Computed values

r²SCAN run on a-InZnO (In:Zn = 1:3), O atom (bonded to 4 Zn; 2.65 Å from the defect) at an O vacancy with one H 3.9 Å away (charge -1; as H on metal; the missing O was bonded to 1 In and 3 Zn; the metals nearest to the vacant site are Zn at 1.5 Å, Zn at 1.7 Å, Zn at 1.8 Å, Zn at 2.6 Å and Zn at 2.9 Å) (remark: such values missed their lab check; a learned potential made the glass; metals trap two of the electrons, and in HSE06 such forms are almost never as stable as charge +1) finished: oxygen-17 quadrupolar coupling C_Q = 4.06 MHz, quadrupolar asymmetry = 0.41